DFT results

bare buckled-dimer Ge(100), p(2×2) cell, following hydrogen adsorption to 3.1 × 10¹⁴ cm⁻², cell area 1.28 nm²; r2SCAN+rVV10 (remark: from a provisional projection); initial mean ICOHP of intact Ge–Ge backbonds, surface Ge later bonded to 1 added H: -4.86 eV; ICOHP_avg,after of retained Ge–Ge back bonds for surface Ge coordinated by 1 added H: -5.03 eV
initially bare Si0.5Ge0.5(100), with buckled dimers (p(2×2)), after adsorbing 13.1 Br per nm², cell area 1.23 nm²; r2SCAN+rVV10 (remark: a rebuilt layer, which a real surface needn't reach; from a provisional projection; one random arrangement of the alloy); initial mean ICOHP of intact Ge–Ge backbonds, surface Ge later bonded to 1 added Br: -4.55 eV; ICOHP_avg,after of retained Ge–Ge back bonds for surface Ge coordinated by 1 added Br: -4.96 eV